TiPtSe4 [P-3m1, trigonal], neutral Se vacancy (next to 3 Pt), 24-atom cell, chemical potentials of the pure elements
functional: PBEsol
remark: doubtful: it includes the strain energy of another functional's geometry
E_form: 1.91 eV

Sn3SiGe2C2 [Cmm2, orthorhombic]
functional: optB88-vdW
remark: doubtful: the cell and its end members may not have kept one structure
Sn3SiGe4–Sn3SiC4 mixing energy (P-43m endmembers as reference): 251.5 meV atom⁻¹